{"compound": "an O vacancy with added S near the interface of amorphous Al2O3 on amorphous In3GaZn2O8", "system": "0.4 Å into the amorphous Al2O3 from interface 1", "method": "TASK", "remark": "one site in one model; a metastable level in HSE06; the passivant doesn't stay bonded at the defect; its depth differs with its charge; the same calculation in HSE06 missed its lab check", "E(+4/+3) − E_V, with E_V of amorphous In3GaZn2O8 [eV]": 0.99}
{"compound": "aluminum substituting for indium together with added hydrogen near the amorphous HfO2/amorphous In3GaZn2O8 interface", "system": "3.3 Å into the amorphous In3GaZn2O8 from interface 1", "method": "TASK", "remark": "one site in one model; one charge is only metastable; the glass itself may hold the carrier; includes a wider rearrangement of the stack; its depth differs with its charge; the same calculation in HSE06 missed its lab check", "E(+3/+1) − E_V, with E_V of amorphous In3GaZn2O8 [eV]": -0.53}